| Compound | System | Theory | Remark | Y 3d5/2 BE (vs. E_vac of the adsorbate-free surface, one-point calibration to experiment) [eV] |
|---|---|---|---|---|
| hydroxylated bixbyite Y₂O₃(111) surface with 3.1 bridging OH groups per nm² | surface Y atom (bonded to 5 O, and to F and O of the adsorbate; 1.6 Å below the adsorbate-free surface's top heavy atom) beside the adsorbed product of the step OH* + CF3COOH → O2CCF3* + H2O, coverage = 0.52/nm2 | PBEsol ΔSCF on r2SCAN+rVV10 geometries | its lab check passed, but had no case like this; its calibration, in a metal, may not carry over; the product may have lower forms; less sure for a transition metal in a compound | 160.09 |